## a-In–Ga–Zn–O with cation ratio In:Ga:Zn = 1:1:4, In atom (bonded to 5 O at 2.03 to 2.48 Å), quenched sample no. 6, free of defects
r2SCAN with semicore states results
remark: such values missed their lab check, which had only other elements; a learned potential made the glass
quadrupole coupling C_Q of ¹¹⁵In: -287 MHz

## Ru (P6_3/mmc), (0001) cleavage with Te replacing Ru atoms at the fracture plane, tellurium sheet concentration 3.95/nm², equivalent to 1 in every 4 primitive planar cells, neutral supercell, split at an interlayer distance of 2.13 Å
RPBE on rescaled r2SCAN geometries results
remark: not checked against measurements
change in the rigid work of separation per Te atom (from the pure crystal's): -2.34 eV
peak traction (in rigid separation, estimated at r2SCAN's peak opening): 26.0 GPa
relative change in the peak traction (from the pure crystal's, estimated at r2SCAN's peak opening): -25.4 %

## BN (F-43m), C on N's site next to a vacancy of N, charge +1, spin 1/2, about Cs symmetry, nucleus: B with 3 N at 1.50 Å, with the most spin
r2SCAN on HSE06 geometries results
quadrupole coupling eQVzz/h of ¹¹B: 3.13 MHz
net spin on the atom (in its Voronoi cell): 0.234 electrons

## α-cristobalite SiO2(101) with 4.9 single silanols per nm², reaction O-AlMe(OiPr)* + NH3 → O-AlMe(NH2)* + iPrOH (co-reactant's ligand exchange; following O-H* + AlMe2(OiPr) → O-AlMe(OiPr)* + CH4; the grafted Al is bonded to one O and one OH of the surface), 1.63 nm² cell
HSE06-D3(BJ)//r2SCAN+rVV10 with a ωB97M-V cluster correction results
remark: not checked against measurements
reaction energy (from the separated reactants to the adsorbed products, before desorption): -0.17 eV

## reaction Ni(dmap)2(g) + 3/2 [Al(CH3)2Cl]2(g) → NiAl(s) + 1/2 Al(dmap)(CH3)2(g) + 3/2 Al(dmap)Cl2(g) + 5 CH3(g), dmap: 1-dimethylamino-2-propoxide
ωB97M-V with measured sublimation enthalpies and rev-vdW-DF2's formation energy of the solid results
remark: this method missed its lab check
reaction enthalpy at 298 K: 4.99 eV

## Cl on O's site in amorphous InGaZnO4 (cooled at 270 K/ps), at an O site originally bonded to Ga at 1.82 Å, Ga at 1.84 Å, In at 2.31 Å
HSE06 (relaxed in HSE06) results
remark: a learned potential made the glass; not checked against measurements; one site in one model; one of its charges may have a lower form; may include the glass's own relaxation; includes a lasting rearrangement of the glass
transition level below conduction band (+1/-1): -0.26 eV

## Zr at the coincidence interface of Al(111) with Ti-terminated TiN(111), substituting on the most compressed Al site, one solute atom per 0.90 nm², matched at 13:12 surface cells, rotated by 16.1°, TiN strained by -1.7% and -1.7%
DFT-r2SCAN results
remark: not checked against measurements; an idealized interface, with no sites tried inside the TiN; may depend on the cell's size
segregation energy from a substitutional site in bulk Al (negative if bound): -0.12 eV

## 4H-CSi (P6_3mc), pair made of a Ga substitutional on Si and a Sc substitutional on Si, most favourable atomic arrangement for each defect charge
DFT-r2SCAN results
remark: not checked against measurements
lowest principal value of the elastic dipole (positive if it expands the crystal) (charge -1, Fermi level at the valence band top): 15.3 eV
middle principal value of the elastic dipole (positive if it expands the crystal) (charge -1, Fermi level at the valence band top): 20.3 eV
highest principal value of the elastic dipole (positive if it expands the crystal) (charge -1, Fermi level at the valence band top): 21.1 eV